First-principles data

DFT (r2SCAN) predicts that an In atom (neighbours O at 2.02, 2.07, 2.12, 2.13 and 2.64 Å; nearest metal Zn at 3.03 Å; 2.85 Å from the defect) at interstitial H (charge +1; as a hydroxyl; nearest metals Ga at 2.3 Å, Ga at 2.3 Å, Zn at 2.5 Å, In at 2.9 Å and In at 3.0 Å) in a-InGaZnO4 at a low density of 5.53 g/cm³ (remark: such values missed their lab check, which had only other elements; a learned potential made the glass; includes a lasting rearrangement of the glass) has a ¹¹⁵In NQCC (C_Q) of -305 MHz and a quadrupole asymmetry parameter η of 0.25.